Computed values

## MnInAl2 [#139]
r2SCAN-L results
magnetic moment per atom: 0.50 μB per atom

## MgSc2SnN4 [Pmm2]
r2SCAN meta-GGA results
hole effective mass (harmonic mean over directions): 0.351 mₑ

## NaLiBeGeSe4 [I-4], -0.5% uniaxial strain along [001]
revTPSS results
atomic volume: 23.1 Å³/atom

## MnFePtNi9 [#99]
LDA (VWN) results
magnetic moment per atom: 0.91 μB per atom

## In3GaTa4O16 [C2]
LDA+U results
remark: doubtful
hole effective mass (harmonic mean over directions): 2.093 mₑ

## Ru3In2B2 [#65]
HSE06 hybrid DFT results
computed E_gap: 0.00 eV

## MgZrPdHg [#216]
vdW-DF-cx results
E_form: -0.57 eV atom⁻¹

## Li2MgSiS4 [#82], +1% biaxial strain in the (001) plane
r2SCAN meta-GGA results
remark: doubtful
hole effective mass (harmonic mean over directions): 1.340 mₑ

## Rb3TaSeTe3 [#8], Cm order with 47% unlike pairs
r2SCAN meta-GGA results
hole effective mass (harmonic mean over directions): 1.281 mₑ

## FeInF6 [#166]
r2SCAN meta-GGA results
remark: not the ground state
E_form: -2.33 eV atom⁻¹

## NpSi [#11], +4.5% biaxial strain in the (100) plane, other dimensions held
DFT (PBEsol) results
magnetic moment per atom: 0.00 μB per atom

## HfNb2Si2C5 [#156]
vdW-DF2 results
density of states within about 0.2 eV of the Fermi energy: 0.390 states/eV per atom